Calculated properties

We ran r²SCAN on Ti6Al2C (space group Fm-3m) and found that its energy of formation is -0.47 eV/atom.

When NbMoSnC (space group P-3m1) is calculated with r²SCAN, the energy of formation is -0.25 eV/atom.